- L10 VRh, Mo dopant on a vanadium site, 1 in 16: r2SCAN electronic density of states near the Fermi level (within about 0.4 eV) 0.999 states/eV per atom
- Ti<sub>8</sub>C<sub>5</sub> in R-3m, No. 166: LDA electronic density of states near the Fermi level (within about 0.4 eV) 0.524 states/eV per atom
- Pd<sub>2</sub>In<sub>3</sub> in P-3m1, No. 164: MS-PBEl electronic density of states near the Fermi level (within about 0.4 eV) 0.271 states/eV per atom
- ScMnAl in Imma, No. 74, neutral Sc on the Mn site, 36-atom cell: r2SCAN electronic density of states near the Fermi level (within about 0.4 eV) 0.899 states/eV per atom, spin polarisation in the vicinity of the Fermi level -36.43 %, total magnetic moment per cell 25.24 Bohr magnetons, maximum spin magnetic moment on a single atom 3.079 Bohr magnetons
- Hf<sub>2</sub>Zr<sub>2</sub>NbS<sub>10</sub> in P3m1, No. 156, I dopant on a S site (site 4 of 10), 1 in 30: rMS-RPBEl electronic density of states near the Fermi level (within about 0.4 eV) 0.281 states/eV per atom
- Mg<sub>3</sub>Y<sub>3</sub>Hg<sub>3</sub>TlIn<sub>2</sub> in Imm2, No. 44: MVS electronic density of states near the Fermi level (within about 0.4 eV) 0.295 states/eV per atom
- LaAu<sub>4</sub>Ga<sub>3</sub> in P4/mmm, No. 123: N12 electronic density of states near the Fermi level (within about 0.4 eV) 0.473 states/eV per atom
- AgP<sub>2</sub>VS<sub>6</sub> in P2/c, No. 13: r²SCAN+D3(BJ) (remark: not the ground state) electronic density of states near the Fermi level (within about 0.4 eV) 0.251 states/eV per atom, spin polarisation in the vicinity of the Fermi level 70.20 %, maximum spin magnetic moment on a single atom 1.903 Bohr magnetons
- Zr<sub>7</sub>C<sub>2</sub>N<sub>5</sub> in C2/m, No. 12, neutral N vacancy (site 1 of 3), 42-atom cell: PBEsol electronic density of states near the Fermi level (within about 0.4 eV) 0.273 states/eV per atom
- CaCuF<sub>5</sub> in P-1, No. 2, La dopant on a Ca site, 1 in 4: PBEsol (remark: not the ground state) electronic density of states near the Fermi level (within about 0.4 eV) 0.248 states/eV per atom, spin polarisation in the vicinity of the Fermi level 24.08 %, maximum spin magnetic moment on a single atom 1.006 Bohr magnetons
- Au<sub>12</sub>In<sub>3</sub>Bi in Amm2, No. 38: HSE06 electronic density of states near the Fermi level (within about 0.4 eV) 0.241 states/eV per atom
- Ta<sub>2</sub>Ir<sub>2</sub>Au in P4/mbm, No. 127, neutral Ir on the Ta site, 30-atom cell: r2SCAN electronic density of states near the Fermi level (within about 0.4 eV) 0.531 states/eV per atom
- W<sub>3</sub>Au in Pm-3n, No. 223: optB88-vdW electronic density of states near the Fermi level (within about 0.4 eV) 0.704 states/eV per atom
- CoCu3In6 in P3m1, neutral Cu interstitial, 30-atom cell: SG4 electronic density of states near the Fermi level (within about 0.4 eV) 0.336 states/eV per atom
- TiBi<sub>4</sub> in C2/c, No. 15, Sc dopant on a Ti site, 1 in 6: HSE06 electronic density of states near the Fermi level (within about 0.4 eV) 0.540 states/eV per atom
- Ba<sub>2</sub>In<sub>5</sub>Al<sub>3</sub> in P-4m2, No. 115, neutral In vacancy (site 3 of 4), 30-atom cell: PBEsol electronic density of states near the Fermi level (within about 0.4 eV) 0.344 states/eV per atom